First-principles data

| Compound | Symmetry | System | Functional | Remark | Top optical phonon [cm-1] |
|---|---|---|---|---|---|
| ordered PbS0.5Se0.5 | P4/nmm | +2.25% [100]/[001] shear strain | rVV10 | without LO-TO splitting | 178 |